formula & symmetry & system & functional & result \\
\hline
MnZr$_{23}$N$_{12}$ (manganese zirconium nitride) & Pmm2 & non-spin-polarized & r2SCAN & density 6.76 g/cc; crystal binding energy relative to isolated atoms 6.61 eV per atom; density of states at the Fermi level 0.424 per eV per atom \\
NiAsO$_{3}$ & P1 & - & r2SCAN & average volume per atom 11.8 A^3/atom \\